Calculated properties

Formula  Symmetry  System  Method  Mean density of states in a window of roughly ±0.4 eV centred on E_F [states/eV per atom]  Spin polarisation near the Fermi level [%]  M_tot per cell [μ_B]  Maximum local spin moment [μ_B]
CuCr2Te4  I41/amd  Bi-on-Cu substitution (BiCu), 1 out of 4  v2-sregTM  0.303  36.90  22.71  3.069